## Sn-decorated Σ9 (114)[1$\bar{1}$0] symmetric tilt grain boundary in fcc Ir, 0.8 solute atoms per nm²
PBEsol results
remark: the same calculation in r2SCAN missed its lab check; a lower structure may exist
segregation energy from its most stable site in bulk Ir (negative if bound) (most stable site): -1.28 eV